At the HISS level, Ga3 In2 Ni1 Y3 in P31m shows a density of states within about 0.4 eV of the Fermi level of 0.280 states/eV per atom.
At the r²SCAN level, WAs2 in C2/m shows a density of states within about 0.2 eV of the Fermi level of 0.360 states/eV per atom.
According to optB86b-vdW, Au1 La1 Pt1 Si2 in P4/nmm (remark: doubtful: it includes the strain energy of another functional's geometry) has an energy of formation of -0.95 eV per atom.
According to LDA, Ge substituting for Bi (5-fold site) in Ba2Ag4Bi3Sb in C222 (1 in 9) (remark: doubtful: it includes the strain energy of another functional's geometry) has a substitution energy of 0.00 eV.
At the PBEsol level, a (100)-oriented surface of In1 Ti5 in Cmmm (slab thickness = 8.2 Å) shows a density of states within about 0.2 eV of the Fermi level of 1.544 states/eV per atom.
According to r2SCAN+D3(BJ), the (010) surface of AgOF in C2/m (9.6 Å film) has an electron affinity of 5.42 eV.
According to PBEsol+U, a Co_Sn center in rutile tin(IV) oxide (sublattice concentration 1/8) has a calculated gap between filled and empty levels of 0.157 eV.
At the r²SCAN level, Cd1 Mg4 Te8 Zn3 in C2 shows an energy of formation of -0.80 eV per atom.
According to HSE06, the (110) surface of Tl2Cu2SnSe4 in Fmm2 (12.0 Å film) has an ionization potential of 5.79 eV.
At the r2SCAN+D3(BJ) level, Al2 As4 Mg1 Sn1 in I4̄2m shows a calculated band gap of 1.57 eV.
At the HSE06 level, Co1 Hf1 Si2 Zr1 in I4̄m2 shows a net moment of 0.35 μB per atom.
At the HSE06 level, a (110)-oriented surface of Au1 Pt3 Zn4 in P4/mmm (slab thickness = 10.1 Å) (remark: doubtful: it includes the strain energy of another functional's geometry) shows a surface energy of 1.52 J/m².
According to SevenNet-0 (machine-learned potential), the (110) surface of K2Pd3Se4 in Fmmm (8.2 Å film) has a surface energy of 0.44 J/m².
At the r²SCAN level, a Ge_Ga center in As4 Ga1 In3 in Amm2 (sublattice concentration 1/4) (remark: doubtful) shows a substitution energy of 1.31 eV.
At the HSE06 level, a neutral Zr vacancy (next to 5 Ge, 5 Ti and 5 Zr) in Zr5Ti5Ge6 in Amm2 (32-atom cell, from the pure elements) (remark: doubtful: it includes the strain energy of another functional's geometry) shows a defect formation energy of 3.78 eV.
According to PET-OMAD-S (machine-learned potential), the (101) surface of Ti2V2Ir in I4/mmm (11.9 Å film) has a surface energy of 2.56 J/m².